Simulation summary

Formula  Space group  Functional  Result
Fr2CsTe2  Pnma  r²SCAN+rVV10  formation energy -1.12 eV atom⁻¹
ScNi2Si3  I4/mmm, No. 139  r2SCAN meta-GGA  bulk modulus B_0 150 GPa
Ti2RuH2  I4/mmm  r2SCAN meta-GGA  mean atomic volume 10.1 Å3/atom
CsFeSe2  Immm  GGA-PBE  computed minimum direct band gap 0.87 eV
Lu2Hf2O7 pyrochlore  -  r²SCANh  mean atomic volume 12.6 Å3/atom
AlSCl  P3m1, No. 156  rev-vdW-DF2  formation energy -1.39 eV atom⁻¹
NaLa4NiO8  C2/m, No. 12  r²SCAN+U  calculated density 6.54 g/cc; E_compound − E_competing phases 26 meV/atom
BaFeSi2O6  P-1, No. 2  r²SCAN+U  calculated density 3.90 g/cc
K3Fe2F8  I4/mmm, No. 139  r2SCAN meta-GGA  maximum magnetic moment on an individual atom 3.66 μB; saturation magnetic polarisation J_s 0.00 T; E(lowest non-FM order) − E(FM) -1 meV per magnetic atom
AgHgI3  Cc, No. 9  HSE06 hybrid DFT  computed band gap E_g 2.17 eV
Pa2GeAsTe2  P42/mmc, No. 131  r2SCAN meta-GGA  calculated density 9.41 g/cc; E_compound − E_competing phases 4 meV/atom; cohesion energy 4.97 eV atom⁻¹; total DOS at the Fermi energy 0.61 per eV per atom
LiOH·2H2O  I4cm  r²SCAN+rVV10  computed band gap E_g 5.50 eV
Bi4IrI3  C2/m  r²SCAN+rVV10  mean atomic volume 35.5 Å3/atom
anti-CdI2-type Ti2O  -  r²SCAN+rVV10  formation energy -2.03 eV atom⁻¹
LuAsTe  P4/nmm, No. 129  r²SCAN+rVV10  mean atomic volume 23.8 Å3/atom
Al2TiO5  P-1, No. 2  r²SCAN+rVV10  net magnetization 0.00 μ_B/atom